| compound | symmetry | system | method | calculated direct band gap [eV] |
|---|---|---|---|---|
| C<sub>18</sub>H<sub>8</sub>N<sub>4</sub>O<sub>2</sub> | P2<sub>1</sub>/c | at 1 GPa | HSE06+D3(BJ) | 2.567 |